r2SCAN+U run on BaMn2O3 (Immm, no. 71) finished: Pugh ratio (K/G) = 2.20, longitudinal wave velocity = 5.60 km s⁻¹, transverse acoustic velocity = 2.98 km s⁻¹, average sound velocity = 3.33 km s⁻¹, Debye temperature = 409 K, theoretical minimum κL = 1.1 W m⁻¹ K⁻¹
r2SCAN run on Co5Pd (Cmmm, no. 65) finished: interband contribution to ε2 at 3 eV = 12, interband contribution to ε2 at 5 eV = 5.5
r2SCAN+rVV10 run on AgAlSnTe4 (I-4, no. 82) finished: formation enthalpy = -0.30 eV/atom
r2SCAN run on Y3In2Ga2 (C2/m, no. 12) finished: mean atoms-in-molecules (AIM) basin volume for Y = 18.4 Å3, mean atoms-in-molecules (AIM) basin volume for In = 34.9 Å3, mean atoms-in-molecules (AIM) basin volume for Ga = 24.9 Å3
r2SCAN run on ScZnSb2 (Cm) finished: interband contribution to ε2 at 3 eV = 16, interband contribution to ε2 at 5 eV = 8.6
r2SCAN run on CaIn2S4 (Cccm, no. 66) finished: Pugh ratio (K/G) = 2.01, longitudinal wave velocity = 4.17 km s⁻¹, transverse acoustic velocity = 2.28 km s⁻¹, average sound velocity = 2.54 km s⁻¹, Debye temperature = 260 K, theoretical minimum κL = 0.58 W m⁻¹ K⁻¹
r2SCAN run on La5Cu2Ag (I4/mcm, no. 140) finished: formation enthalpy = -0.11 eV/atom
r2SCAN+rVV10 run on C12H22CdN4O14 (P-1, no. 2) finished: per-atom electron population of the occupied C(2p) states = 2.4, occupied C 2p band center relative to the valence band maximum = -5.24 eV, per-atom electron population of the occupied O(2p) states = 4.8, occupied O 2p band center relative to the valence band maximum = -3.43 eV
r2SCAN run on HfZnPN (R-3m, no. 166) finished: shortest Hf–N distance = 2.11 angstrom, shortest Zn–P distance = 2.32 angstrom
r2SCAN+U+rVV10 shifted to the HSE06 gap run on BeCoI4 (I-4, no. 82) finished: n⊥c (λ = 589 nm) = 2.14, refractive index along the c axis at 589 nm = 2.15
r2SCAN shifted to the HSE06 gap run on KGaSiO4 (P31c, no. 159) finished: long-wavelength index of refraction = 1.57, high-frequency dielectric constant = 2.45, index of refraction n for 589 nm light = 1.58, birefringence Δn at long wavelengths = 0.016, optical anisotropy Δn (589 nm) = 0.017, reciprocal dispersive power = 66 [expt.: KGaSiO4 (phase not stated): refractive index 1.569 (at 589 nm, middle principal value)]
HSE06 run on VP4O12 (Pbcn) finished: max abs(m) in V atomic spheres = 0.79 μ_B
r2SCAN+U run on V4O7F5 (P1, no. 1) finished: m*h (∥ [1−10]) = 2.4 m_e
r2SCAN run on Nd2Fe15Al2 (R-3m, no. 166) finished: 5d-projected local density of states at the Fermi level per eV per neodymium atom = 0.57, 3d-projected local density of states at the Fermi level per eV per iron atom = 0.71, 3p-projected local density of states at the Fermi level per eV per aluminum atom = 0.28
r2SCAN run on Ba2Pd5Ga4 (Fmmm, no. 69) finished: worst-axis resistivity scaling figure of merit ρ0 × λ = 33.0 ×10⁻¹⁶ Ω m²
r2SCAN run on Rh2SnBi (P21/c, no. 14) finished: EFG tensor eigenvalue Vzz for Sn = 8.76 ×10²¹ V/m², quadrupole asymmetry parameter for tin = 0.98, EFG tensor eigenvalue Vzz for Bi = 27.9 ×10²¹ V/m², quadrupole asymmetry parameter for bismuth = 0.65, magnitude of the Bi quadrupole coupling constant = 284 MHz, highest nuclear quadrupole resonance frequency of bismuth = 45.7 MHz